Simulation summary

[r²SCAN+rVV10] RbPoS3 in P-1, triclinic: electron effective mass m_e* at 10° from a = 0.24 m_e, electron effective mass at 11° from the normal to the ac plane = 1.1 m_e, electron mass 18° off the ab-plane normal = 3.4 m_e
[r2SCAN meta-GGA] CsPN2 in C2/c: electron effective mass perpendicular to the ab plane = 0.38 m_e, a-axis electron effective mass = 0.47 m_e, electron m* (∥ b) = 0.54 m_e
[r²SCAN+rVV10] Sr3Tm2UP6 in C2/m, monoclinic: electron m* (∥ b) = 7.4 m_e, electron effective mass m_e* at 7° from a = 10 m_e, electron mass 7° off the ab-plane normal = 11 m_e
[r2SCAN meta-GGA] Ca2NAt in P63/mmc, hexagonal: in-plane (ab) electron effective mass = 0.32 m_e, conduction-band effective mass along c = 0.20 m_e
[r²SCAN+rVV10] C20H11ClN2O2 in P-1, triclinic: effective electron mass along a direction 4° from [010] = 1.5 m_e, electron mass 5° off the ab-plane normal = 7.3 m_e, electron effective mass at 4° from the normal to the bc plane = 15 m_e
[r2SCAN meta-GGA] BaSr2In2O6 in I4/mmm, tetragonal: in-plane (ab) electron effective mass = 0.30 m_e, conduction-band effective mass along c = 0.78 m_e
[r²SCAN+U] Ca2AlCrO5 in Ima2, orthorhombic: a-axis electron effective mass = 0.51 m_e, conduction-band effective mass along c = 1.4 m_e, electron m* (∥ b) = 1.5 m_e
[r²SCAN+rVV10] C30H44S4 in P-1, triclinic: electron effective mass m_e* at 3° from a = 6.4 m_e, effective electron mass at 4° to the c direction = 36 m_e